First-principles data

With r2SCAN+rVV10, we obtain for PdIrTe4 [P2/m] a permittivity at 633 nm (ε1) of -2.8 and a permittivity at 633 nm (ε2) of 25.
Calculations on hexagonal LaIrGe [P63/mmc] with r²SCAN yield a permittivity at 633 nm (ε1) of -0.60 and a permittivity at 633 nm (ε2) of 14.
With r²SCAN, we obtain for CaNi4Zn [P-6m2] a permittivity at 633 nm (ε1) of -9.8 and a permittivity at 633 nm (ε2) of 20.
Calculations on Sc2Zn16In [R3m] with r²SCAN yield a permittivity at 633 nm (ε1) of 4.0 and a permittivity at 633 nm (ε2) of 32.
With r²SCAN, we obtain for orthorhombic MgRh2P [Pnma] a permittivity at 633 nm (ε1) of -0.62 and a permittivity at 633 nm (ε2) of 16.
With r²SCAN, we obtain for hexagonal NbVGaC [P63mc] a permittivity at 633 nm (ε1) of 11 and a permittivity at 633 nm (ε2) of 18.
With r²SCAN, we obtain for La3Ni7Ru2 [R-3m] a permittivity at 633 nm (ε1) of -2.7 and a permittivity at 633 nm (ε2) of 28.
Calculations on La2Ir4SnSb3 [P-4m2] with r²SCAN yield a permittivity at 633 nm (ε1) of 4.3 and a permittivity at 633 nm (ε2) of 14.
With r²SCAN, we obtain for trigonal ordered LaAuSn0.5Ge0.5 [P3m1] a permittivity at 633 nm (ε1) of -1.5 and a permittivity at 633 nm (ε2) of 18.
With r²SCAN, we obtain for hexagonal TiNbSnC [P63mc] a permittivity at 633 nm (ε1) of 3.8 and a permittivity at 633 nm (ε2) of 15.
Calculations on trigonal CaGa2Si2 [P-3m1] with r²SCAN yield a permittivity at 633 nm (ε1) of 15 and a permittivity at 633 nm (ε2) of 19.
With r2SCAN+rVV10, we obtain for tetragonal AgIn3As2Te2 [P-4m2] a permittivity at 633 nm (ε1) of 14 and a permittivity at 633 nm (ε2) of 5.3.
Calculations on orthorhombic Ag2BiTe3 [Cmcm] with r2SCAN+rVV10 yield a permittivity at 633 nm (ε1) of -0.37 and a permittivity at 633 nm (ε2) of 17.
Calculations on BaRh2Ga5 [Immm] with r²SCAN yield a permittivity at 633 nm (ε1) of -5.8 and a permittivity at 633 nm (ε2) of 15.
Calculations on monoclinic Zr2Pd3Cu2 [C2/m] with r²SCAN yield a permittivity at 633 nm (ε1) of 4.4 and a permittivity at 633 nm (ε2) of 20.
Calculations on Y3Mg2Ir2PtZn [Amm2] with r²SCAN yield a permittivity at 633 nm (ε1) of -6.8 and a permittivity at 633 nm (ε2) of 19.
Calculations on monoclinic Rh2GeAs [P21/m] with r²SCAN yield a permittivity at 633 nm (ε1) of 16 and a permittivity at 633 nm (ε2) of 23.
With r²SCAN, we obtain for cubic ScCuAgGa [F-43m] a permittivity at 633 nm (ε1) of 2.6 and a permittivity at 633 nm (ε2) of 24.
Calculations on ScNiPdGa [F-43m] with r²SCAN yield a permittivity at 633 nm (ε1) of -3.3 and a permittivity at 633 nm (ε2) of 11.
Calculations on tetragonal CaZrNbIr2 [I-4m2] with r²SCAN yield a permittivity at 633 nm (ε1) of 3.7 and a permittivity at 633 nm (ε2) of 11.
Calculations on PtAgAu [C2/m] with r²SCAN yield a permittivity at 633 nm (ε1) of -6.6 and a permittivity at 633 nm (ε2) of 20.
Calculations on tetragonal La2AuZn4Ge3 [P-4m2] with r²SCAN yield a permittivity at 633 nm (ε1) of 3.6 and a permittivity at 633 nm (ε2) of 25.
Calculations on Ru2As3 [C2/m] with r²SCAN yield a permittivity at 633 nm (ε1) of 13 and a permittivity at 633 nm (ε2) of 20.
Calculations on monoclinic Ag5SbSe5 [C2/m] with r²SCAN yield a permittivity at 633 nm (ε1) of 6.9 and a permittivity at 633 nm (ε2) of 9.0.
Calculations on trigonal CaMgAu2Ga2 [P-3m1] with r²SCAN yield a permittivity at 633 nm (ε1) of -12 and a permittivity at 633 nm (ε2) of 15.
With r2SCAN+rVV10, we obtain for monoclinic Sn2TaSe6 [C2/m] a permittivity at 633 nm (ε1) of 5.5 and a permittivity at 633 nm (ε2) of 11.
With r²SCAN, we obtain for hexagonal ErNi2Al3 [P6/mmm] a permittivity at 633 nm (ε1) of -0.33 and a permittivity at 633 nm (ε2) of 12.
Calculations on orthorhombic MgAu6In [Amm2] with r²SCAN yield a permittivity at 633 nm (ε1) of -15 and a permittivity at 633 nm (ε2) of 6.1.
Calculations on MgIr2Si2 [I4/mmm] with r²SCAN yield a permittivity at 633 nm (ε1) of 0.71 and a permittivity at 633 nm (ε2) of 21.
Calculations on monoclinic PtCuZn3 [C2/c] with r²SCAN yield a permittivity at 633 nm (ε1) of -12 and a permittivity at 633 nm (ε2) of 12.
With r²SCAN, we obtain for Ba2RhO4 [I4/mmm] a permittivity at 633 nm (ε1) of 3.0 and a permittivity at 633 nm (ε2) of 4.1.
With r²SCAN, we obtain for tetragonal BaLaIr4Ge4 [P4/mmm] a permittivity at 633 nm (ε1) of 4.2 and a permittivity at 633 nm (ε2) of 15.